HISS predicts that Mn4NiC2As in #187 (under biaxial strain of +1.6% in the (11-20) plane, other dimensions fixed) has a calculated band gap of 0.0 eV.
r2SCAN gives V2Mo5 in C2/m a density of states within about 0.2 eV of the Fermi level of 0.526 states/eV per atom, a shear modulus (Hill average) of 107.4 GPa, a Young's modulus (Hill average) of 282.1 GPa, a Poisson's ratio (Hill average) of 0.314, a longitudinal speed of sound in a polycrystal of 6.535 km/s and a transverse speed of sound in a polycrystal of 3.406 km/s.